First-principles data

Task: estimate the r2SCAN+rVV10 result for La6RhBi2 in #189.
Answer: energy of formation -0.78 eV/atom

Task: estimate the r2SCAN meta-GGA result for Ca3Au2Al9 in Immm.
Answer: colour CIELAB (L*) 82, colour CIELAB (a*) 0.00, colour CIELAB (b*) 0.00 and colour CIELAB (C*) 0.00

Task: estimate the r2SCAN meta-GGA result for RbGa(SeO4)2 in P-3.
Answer: volume 15.2 Å³/atom

Task: estimate the r2SCAN meta-GGA result for Sr3W5N12 in #230.
Answer: nearest neighbours (W–N) 1.87 Å and nearest neighbours (Sr–N) 2.58 Å